Computed values

| compound | space group | case | theory | volume [Å³ per atom] |
|---|---|---|---|---|
| tetragonal CoRuSi | P4/nmm | (001)-plane biaxial strain: -3% | SevenNet-l3i5 (machine-learned potential) | 12 |
| tetragonal FeSnTe$_{4}$Tl$_{2}$ | I-42m | - | DFT-PBEsol | 30 |